Calculated properties

| Formula | Symmetry | Case | lab value | Functional | Result |
|---|---|---|---|---|---|
| Ca3In2O6 | I4/mmm | at 6 GPa | - | DFT (r2SCAN) | unit-cell edge length a 4.005 angstrom; unit-cell edge length c 18.94 angstrom; density 4.875 g/cm3; average nearest-neighbour interatomic distance 2.092 angstrom; average of the 5 shortest interatomic distances from the In site 2.041 angstrom |
| InBSb2 | P-4m2 | +0.8% uniaxial strain along [001] | - | DFT (PBEsol) | unit-cell edge length a 4.042 angstrom; unit-cell edge length c 6.221 angstrom; density 6.031 g/cm3; average nearest-neighbour interatomic distance 2.464 angstrom; shortest In–neighbor distance in the first coordination shell 2.762 angstrom; longest In–neighbour distance in the first coordination sphere 2.762 angstrom |
| Ta2FeCoNi4 | Cmmm | - | - | DFT (r2SCAN) | unit-cell edge length a 5.081 angstrom; lattice parameter b 7.540 angstrom; unit-cell edge length c 5.088 angstrom; density 12.12 g/cm3; average nearest-neighbour interatomic distance 2.534 angstrom |
| tantalum pentoxide (Ta2O5) | Pmmn | +1.5% biaxial strain in the (001) plane | unstrained Ta2O5 (orthorhombic): density = 8 g/cm³ | DFT (r2SCAN) | unit-cell edge length a 3.894 angstrom; lattice parameter b 13.20 angstrom; unit-cell edge length c 3.852 angstrom; density 7.413 g/cm3; average nearest-neighbour interatomic distance 1.950 angstrom; shortest O–neighbor distance in the first coordination shell 1.922 angstrom |
| CdZn2S2Se | I-4m2 | at 1 GPa | - | DFT (r2SCAN) | unit-cell edge length a 3.954 angstrom; unit-cell edge length c 17.01 angstrom; density 4.825 g/cm3; average nearest-neighbour interatomic distance 2.391 angstrom; shortest Se–neighbor distance in the first coordination shell 2.434 angstrom; longest Se–neighbour distance in the first coordination sphere 2.434 angstrom |
| gamma-MoC | P-6m2 | +2% biaxial strain in the (0001) plane | unstrained MoC (WC type, P-6m2): density = 8.774 g/cm³ (298 K, theoretical, from lattice constants); unstrained MoC (γ, WC type, P-6m2): a = 2.9, c = 2.82 Å (phase in sintered diamond-Mo composite, X-ray diffraction) | DFT (r2SCAN) | unit-cell edge length a 2.969 angstrom; unit-cell edge length c 2.797 angstrom; density 8.393 g/cm3; average nearest-neighbour interatomic distance 2.213 angstrom; shortest C–neighbor distance in the first coordination shell 2.213 angstrom; longest C–neighbour distance in the first coordination sphere 2.213 angstrom |
| TaWMo4 | Cmmm | - | - | DFT (PBEsol) | unit-cell edge length a 4.462 angstrom; lattice parameter b 9.482 angstrom; unit-cell edge length c 4.456 angstrom; density 13.19 g/cm3; average nearest-neighbour interatomic distance 2.722 angstrom |
| TiAuZn2 | Fm-3m | - | - | DFT (r2SCAN) | unit-cell edge length a 6.226 angstrom; density 10.34 g/cm3; average nearest-neighbour interatomic distance 2.696 angstrom |
| NaIrTe2 | P-3m1 | - | - | DFT (r2SCAN) | unit-cell edge length a 4.084 angstrom; unit-cell edge length c 6.965 angstrom; density 7.765 g/cm3; average nearest-neighbour interatomic distance 2.823 angstrom |
| Ca2Ag | I4/mcm | - | - | DFT (r2SCAN) | unit-cell edge length a 7.480 angstrom; unit-cell edge length c 6.663 angstrom; density 3.350 g/cm3; average nearest-neighbour interatomic distance 3.222 angstrom |
| Cs2MoOBr5 | I4mm | - | - | hybrid DFT (HSE06) | unit-cell edge length a 7.729 angstrom; unit-cell edge length c 10.90 angstrom; density 3.965 g/cm3; average nearest-neighbour interatomic distance 2.667 angstrom; shortest Cs–neighbor distance in the first coordination shell 3.859 angstrom; longest Cs–neighbour distance in the first coordination sphere 3.958 angstrom |
| YSc2InN4 | Cmmm | +1% biaxial strain in the (001) plane | - | DFT (r2SCAN) | unit-cell edge length a 6.584 angstrom; lattice parameter b 9.473 angstrom; unit-cell edge length c 3.284 angstrom; density 5.670 g/cm3; average nearest-neighbour interatomic distance 2.320 angstrom; shortest Sc–neighbor distance in the first coordination shell 2.325 angstrom |